Simulation summary

- ZnAlAsO (Pca21): SevenNet-l3i5 (machine-learned potential) isotropic shear modulus μ (Hill approximation) 27.27 GPa, VRH Young's modulus 73.10 GPa, polycrystalline Poisson's ratio ν (Hill average) 0.340, polycrystalline P-wave velocity 5.029 km s⁻¹, polycrystalline shear wave velocity 2.474 km s⁻¹, elastic-constant Debye temperature T<sub>D</sub> 321.2 K